First-principles data

- TlFe(SO4)2 (space group R-3): r²SCAN+U number of 6s electrons per thallium atom in filled states 2.0, centroid of the occupied Tl 6s PDOS (E_VBM = 0) -1.85 eV, number of 6p electrons per thallium atom in filled states 0.4, centroid of the occupied Tl 6p PDOS (E_VBM = 0) -3.46 eV, number of 3d electrons per iron atom in filled states 5.6, centroid of the occupied Fe 3d PDOS (E_VBM = 0) -6.08 eV
- thulium ruthenium germanide (TmRu2Ge2) (space group I4/mmm): r²SCAN unscreened free-carrier plasma energy ħω_p 4.33 eV, smallest eigenvalue of the unscreened plasma frequency tensor 3.82 eV, lowest plasmon energy 15.74 eV, absorptance averaged over the solar spectrum in the opaque limit 50 %, daylight transmittance of a 10 nm film 30 %, width of the photon-energy range with hyperbolic dispersion 0.00 eV
- zirconium gold oxide (Zr3AuO) (space group Cmcm): r²SCAN Zr 4d projected DOS at the Fermi level (states/eV per Zr atom) 0.86, Au 5d projected DOS at the Fermi level (states/eV per Au atom) 0.16, O 2p projected DOS at the Fermi level (states/eV per O atom) 0.036
- Ca4Ag3Ga intermetallic (space group Pmm2): r²SCAN CIELAB lightness L* 85, a* value -3, colour coordinate b* 5, metric chroma C*_ab 6
- CaZnAsCl (space group R-3m): r²SCAN+rVV10 m* of holes parallel to the (001) plane 0.48 m_0
- ScRuGa3 intermetallic (space group Pm-3m): r²SCAN ε_2^inter(3 eV) 13, ε_2^inter(5 eV) 11
- C12H8N6O2S2 (space group P-1): r²SCAN+rVV10 shifted to the HSE06 gap long-wavelength refractive index 2.07, high-frequency dielectric constant 4.29, 589 nm refractive index 2.15, long-wavelength birefringence 0.647, Δn at 589 nm 1.131, E_onset (direct absorption, α = 1/μm) 1.45 eV
- RbEuZrF7 (space group Cmcm): r²SCAN electron band mass 15.00 m_0
- rubidium lead tin chloride (Rb2PbSnCl6) (space group P21/c), 119Sn Mössbauer spectrum: r²SCAN+rVV10 isomeric shift of Sn referred to CaSnO3 or SnO2 4.31 mm/s, nuclear quadrupole splitting of Sn -0.09 mm/s, tin electric field gradient (V_zz) 1.02 ×10²¹ V/m², EFG asymmetry (Sn) 0.75
- europium rhodium germanide (EuRh2Ge2) (space group I4/mmm): r²SCAN number of 4s electrons per germanium atom in filled states 1.3, mean energy of the filled germanium 4s states measured from the Fermi level -9.42 eV, number of 4p electrons per germanium atom in filled states 2.7, mean energy of the filled germanium 4p states measured from the Fermi level -3.67 eV
- YPdPtAg intermetallic (space group Pmmm): r²SCAN number of 4d electrons per silver atom in filled states 9.7, mean energy of the filled silver 4d states measured from the Fermi level -5.61 eV
- magnesium titanium indium nitride (MgTi4InN2) (space group P-6m2): r²SCAN B_0 125 GPa